Task: estimate the PBE+D2 result for Ge3N8SiSn2 (#6) (remark: doubtful: it includes the strain energy of another functional's geometry).
Answer: ΔH_mix relative to Ge3Si3N8 (Pm) and Ge3Sn3N8 (Pm) 14.82 meV per atom